DFT results

With DFT-PBEsol, we obtain for the (110) surface of BaTa2O6 in C2/m (14.3 Å film) an E_vac − E_CBM of 2.52 eV.

Calculations on a two-dimensional crystal of HfSn2Se6 in R-3, rhombohedral (N = 2 layers) with DFT-r2SCAN yield an E_vac − E_CBM of 5.71 eV.

With HISS+SOC, we obtain for the (110) surface of CsKSiH6 in F-43m (11.4 Å film) an E_vac − E_CBM of 1.65 eV.

With WC, we obtain for the (010) surface of InAl2P3 in Cc (17.8 Å film) an E_vac − E_CBM of 4.18 eV.